Calculated properties

[SCAN] MgCu2Ga [P4/mmm] (remark: doubtful: it relaxed to a cell whose proportions differ from the given one's by over 8%): formation enthalpy = -0.15 eV/atom
[r²SCAN+D3(BJ)] Ruddlesden-Popper K3Zn2F7, (100) biaxial strain, ε = +2.4%: relative permittivity εr (electronic contribution, averaged over directions) = 2.144, directionally averaged long-wavelength refractive index = 1.464